Calculated properties

Within rev-vdW-DF2, Al(N(CH3)2)3Cl* → Al(N(CH3)2)3* + Cl* on the Al-terminated NiAl(100) surface (remark: DFT didn't follow the whole path) is found to have a length of the breaking Al-Cl bond in the transition state of 2.27 angstrom, a magnitude of the imaginary frequency at the transition state in the rigid-slab approximation of 18 1/cm, a net Bader charge of the adsorbate at the transition state of -1.24 e and a zero-point energy correction to the forward activation energy of -0.05 eV.